First-principles data

When Sm$_{2}$SiO$_{4}$Se in Pbcm is calculated with r²SCAN, the electrons per atom (filled shells, Se 4p) is 4.8 and the band centre from the valence band top (filled shells, Se 4p) is -1.58 eV. When RbMnPuO6 in P312 is calculated with r²SCAN, the nearest neighbours (Mn–O) is 1.90 Å, the nearest neighbours (Pu–O) is 2.00 Å and the nearest neighbours (Rb–O) is 2.87 Å. We ran r²SCAN on BaNiCuGe$_{2}$ in I$\bar{4}$m2 and found that its electrons per atom (filled shells, Ba 5p) is 6.0, its band centre from the Fermi level (filled shells, Ba 5p) is -13.57 eV, its electrons per atom (filled shells, Ni 3d) is 8.9, its band centre from the Fermi level (filled shells, Ni 3d) is -1.92 eV, its electrons per atom (filled shells, Cu 3d) is 9.7 and its band centre from the Fermi level (filled shells, Cu 3d) is -3.62 eV. When FeCo$_{5}$ in P$\bar{6}$2m is calculated with r2SCAN with spin–orbit coupling, the magnetic anisotropy constant is -1.70 MJ/m³, the magnetic anisotropy energy is -0.12 meV per magnetic atom and the spin magnetisation is 2.06 T. We ran r²SCAN on V$_{5}$NiPt$_{4}$ in P4/mmm and found that its site moments (Ni) is 0.36 μB. When Ti$_{3}$Fe$_{5}$As$_{4}$ in Pm is calculated with r²SCAN, the mean Bader basin volume (Ti) is 10.4 Å³, the mean Bader basin volume (Fe) is 12.2 Å³ and the mean Bader basin volume (As) is 19.1 Å³. When Y$_{3}$CrPd$_{12}$ in P4/mmm is calculated with r²SCAN, the largest spin moment within a sphere is 3.46 μB. We ran r2SCAN with spin–orbit coupling on Sr$_{6}$CaHf(BO$_{3}$)$_{6}$ in R$\bar{3}$ and found that its valence spin splitting is 0.00 meV, its valence spin splitting coefficient α is 0.00 eV Å, its conduction split off energy is 0.16 eV, its conduction spin splitting is 0.00 meV and its conduction spin splitting coefficient α is 0.00 eV Å. When Ba$_{2}$Cu$_{2}$Al$_{3}$ in C2/m is calculated with r²SCAN, the electrons per atom (filled shells, Ba 5p) is 5.9, the band centre from the Fermi level (filled shells, Ba 5p) is -14.09 eV, the electrons per atom (filled shells, Cu 3d) is 9.7, the band centre from the Fermi level (filled shells, Cu 3d) is -3.46 eV, the electrons per atom (filled shells, Al 3p) is 2.8 and the band centre from the Fermi level (filled shells, Al 3p) is -2.60 eV. We ran r²SCAN on Tb$_{2}$FeGa$_{8}$ in P4/mmm (remark: metallic, and in good metals electrons carry most of the heat) and found that its bulk over shear modulus is 1.50, its longitudinal sound speed is 4.38 km/s, its transverse sound speed is 2.61 km/s, its mean sound speed is 2.89 km/s, its Debye temperature is 328 K and its minimum lattice thermal conductivity is 0.78 W/(m K). When La$_{2}$Sc$_{3}$Rh$_{2}$ in C2/m is calculated with r²SCAN, the magnetisation is 0.025 T and the spin polarisation at Fermi level is 13 %. When FeRh6Pt2 in P42/mnm is calculated with r²SCAN, the sizes of spin moments (with spin-orbit coupling, Fe) is 3.39 μB.